{"compound": "Sc3Ni2In3", "space_group": "P-62m", "method": "r2SCAN", "D_calc [g/cm³]": 6.54, "energy above the lowest-energy combination of other phases [meV atom⁻¹]": 20, "atomization energy per atom [eV/atom]": 4.11, "D(EF) [per eV per atom]": 0.55}
{"compound": "WTc₂Si", "space_group": "Fm3̄m, no. 225", "method": "Ziman's formula (on r2SCAN's electron-phonon coupling, with PBEsol's spin-orbit correction)", "temperature coefficient of the phonon-limited resistivity at room temperature (r2SCAN, with any spin-orbit correction) [% per K]": 0.373}
{"compound": "Y2IrGa3", "space_group": "P63/mmc", "system": "start: r²SCAN", "method": "G0W0 from r2SCAN", "G0W0 electron lifetime at 2 eV [fs]": 11.4, "electron λ_inel (2 eV, G₀W₀) [nm]": 2.8, "hot-hole lifetime at 2 eV (G0W0) [fs]": 5.3, "G0W0 hole inelastic mean free path at 2 eV [nm]": 0.9, "electron λ_inel (5 eV, G₀W₀) [nm]": 0.6}
{"compound": "AgZnInTe₃", "space_group": "Cm, no. 8", "method": "r2SCAN+rVV10", "D_calc [g/cm³]": 5.88, "energy above the lowest-energy combination of other phases [meV atom⁻¹]": 14, "atomization energy per atom [eV/atom]": 2.88}
{"compound": "AlAsO₃", "space_group": "Pnma, no. 62", "method": "PBE0", "calculated band-gap energy [eV]": 5.64}
{"compound": "Sc₃Te₂Se₂", "space_group": "C2/m, no. 12", "system": "element: Sc", "method": "r2SCAN, harmonic", "1D u_rms(Sc) at 298 K (r2SCAN) [Å]": 0.095}
{"compound": "Al2Ge2O7", "space_group": "C2/c", "method": "r2SCANh", "net magnetization [μ_B/atom]": 0.00}
{"compound": "NpBi3", "space_group": "Pm-3m", "method": "r2SCAN", "CIELAB a* − b*": -4.0}